DFT results

formula, symmetry, case, method, E(ε) − E(0) [meV per atom], "average in-plane normal stress (+ tensile, − compressive) [GPa]"
tetragonal Cu1 Ga3 Y2 Zn4, P4̄m2, (100)-plane biaxial strain: -2%, hybrid DFT (HSE06), 8.467, -3.694